Calculated properties

According to r2SCAN, Ba3YRhO6 (space group R-3c) has a mean Bader basin volume V_Bader of Ba of 22.9 Å^3, a mean Bader basin volume V_Bader of Y of 13.0 Å^3, a mean Bader basin volume V_Bader of Rh of 11.9 Å^3 and a mean Bader basin volume V_Bader of O of 13.9 Å^3.

According to r²SCAN+rVV10, Ba2Ag2AsP (space group P-6m2) has a mean Bader basin volume V_Bader of Ba of 26.4 Å^3, a mean Bader basin volume V_Bader of Ag of 23.4 Å^3, a mean Bader basin volume V_Bader of As of 30.2 Å^3 and a mean Bader basin volume V_Bader of P of 29.1 Å^3.

At the r²SCAN+U level, Zn2FeAl3O8 (space group R-3m) shows a mean Bader basin volume V_Bader of Zn of 10.4 Å^3, a mean Bader basin volume V_Bader of Fe of 7.4 Å^3, a mean Bader basin volume V_Bader of Al of 3.2 Å^3 and a mean Bader basin volume V_Bader of O of 12.4 Å^3.

According to r2SCAN, Cu2Ag4Au5 (space group Pbam) has a mean Bader basin volume V_Bader of Cu of 11.3 Å^3, a mean Bader basin volume V_Bader of Ag of 15.9 Å^3 and a mean Bader basin volume V_Bader of Au of 19.0 Å^3.

According to r2SCAN, Ca2Fe2Co3C4 (space group Fmmm) has a mean Bader basin volume V_Bader of Ca of 11.7 Å^3, a mean Bader basin volume V_Bader of Fe of 9.4 Å^3, a mean Bader basin volume V_Bader of Co of 11.0 Å^3 and a mean Bader basin volume V_Bader of C of 10.2 Å^3.

According to r²SCAN+U, Cs2Pu2F7 (space group Cmmm) has a mean Bader basin volume V_Bader of Cs of 36.3 Å^3, a mean Bader basin volume V_Bader of Pu of 21.4 Å^3 and a mean Bader basin volume V_Bader of F of 16.8 Å^3.

At the r2SCAN level, Ca2MgCu3Sn4 (space group P-4m2) shows a mean Bader basin volume V_Bader of Ca of 15.2 Å^3, a mean Bader basin volume V_Bader of Mg of 6.8 Å^3, a mean Bader basin volume V_Bader of Cu of 19.6 Å^3 and a mean Bader basin volume V_Bader of Sn of 31.1 Å^3.

According to r²SCAN+rVV10, C11H10O5 (space group P2_1) has a mean Bader basin volume V_Bader of C of 8.5 Å^3, a mean Bader basin volume V_Bader of H of 5.3 Å^3 and a mean Bader basin volume V_Bader of O of 15.7 Å^3.